DFT results

We ran PBEsol ΔSCF on r²SCAN+rVV10 geometries on an N atom (in C2H8NSi; bonded to H, C and Si; accepting an H bond from O) of the adsorbed product of the step O-SiH2(NEt2)* → O-SiH2(NHEt)* + CH2=CH2 (earlier: SiH2(NEt2)2 binds at O-H and loses NEt2 as HNEt2) on amorphous SiO2 bearing 4.1 OH groups per square nanometer (adsorption density 0.69 nm⁻²) (remark: its lab check passed, but had no case like this; one small patch, and a learned potential made the glass; the surface is metastable, as it has a lower form; the product may have lower forms) and found that its core-level N 1s binding energy (from the vacuum level of the adsorbate-free surface, calibrated to one measured line) is 404.55 eV.
When a surface N atom (bonded to H and 3 Ti, and to Al of the adsorbate; donating an H bond to N; 0.2 Å above the adsorbate-free surface's top heavy atom) beside intact adsorbed AlMe2(OiPr) on fully NH-covered TiN(111), with NH on the N sites that continue the bulk lattice (adsorption density 1.08 nm⁻²) is calculated with PBEsol ΔSCF on r²SCAN+rVV10 geometries (remark: its lab check passed, but had no case like this; an idealized termination), the core-level N 1s binding energy (from the Fermi level, calibrated to one measured line) is 397.13 eV and the core-level N 1s binding-energy shift (relative to the substrate's own line) is -0.31 eV.
When an N atom (bonded to 2 H and N, and to Hf of the surface; one of 2 alike) of intact adsorbed N2H4 on HfO2 (amorphous, 6.7 surface F per nm²) (adsorption density 0.84 nm⁻²) is calculated with HSE06 ΔSCF on r²SCAN+rVV10 geometries (remark: its lab check passed, but had no case like this; one small patch, and a learned potential made the glass; the surface is metastable, as it has a lower form; a bond of the surface opens), the core-level N 1s binding energy (from the vacuum level of the adsorbate-free surface, calibrated to one measured line) is 407.56 eV.
When an N atom (in C8H20N3W; bonded to 2 H and W) of the adsorbed product of the step N-W(NtBu)2(NMe2)* + NH3 → N-W(NtBu)2(NH2)* + HNMe2 (earlier: W(NtBu)2(NMe2)2 binds at N-H and loses NMe2 as HNMe2) on β-Si3N4(0001) surface with 6.0 NH2 and 6.0 NH groups per nm² (adsorption density 0.67 nm⁻²) is calculated with PBEsol ΔSCF on r²SCAN+rVV10 geometries (remark: its lab check passed, but had no case like this; the product may have lower forms), the core-level N 1s binding energy (from the vacuum level of the adsorbate-free surface, calibrated to one measured line) is 402.61 eV and the core-level N 1s binding-energy shift (relative to the substrate's own line) is 2.06 eV.
We ran HSE06 ΔSCF on r²SCAN+rVV10 geometries on a surface N atom (bonded to 3 Al, and to Ta of the adsorbate; 0.1 Å above the adsorbate-free surface's top heavy atom) beside reacted TaCl5 (split into Cl4Ta (on Al and N) and Cl (on Al)) on pristine AlN (10-10) facet (adsorption density 1.08 nm⁻²) (remark: its lab check passed, but had no case like this; other products may be lower) and found that its core-level N 1s binding energy (from the vacuum level of the adsorbate-free surface, calibrated to one measured line) is 401.65 eV and its core-level N 1s binding-energy shift (relative to the substrate's own line) is 0.53 eV.
We ran HSE06 ΔSCF on r²SCAN+rVV10 geometries on a surface N atom (bonded to 3 Ga, and to C of the adsorbate; level with the adsorbate-free surface's top heavy atom) beside intact adsorbed RuCp2 on pristine GaN (10-10) facet (adsorption density 1.01 nm⁻²) (remark: its lab check passed, but had no case like this; partly dissociated, with a bond stretched by over 18%) and found that its core-level N 1s binding energy (from the vacuum level of the adsorbate-free surface, calibrated to one measured line) is 402.21 eV and its core-level N 1s binding-energy shift (relative to the substrate's own line) is 0.42 eV.
When an N atom (bonded to 2 H and N, and to Zr of the surface) of intact adsorbed N2H4 on monoclinic ZrO2(-111) hydroxylated to 4.5 bridged OH groups/nm² (adsorption density 0.75 nm⁻²) is calculated with HSE06 ΔSCF on r²SCAN+rVV10 geometries (remark: its lab check passed, but had no case like this), the core-level N 1s binding energy (from the vacuum level of the adsorbate-free surface, calibrated to one measured line) is 405.56 eV.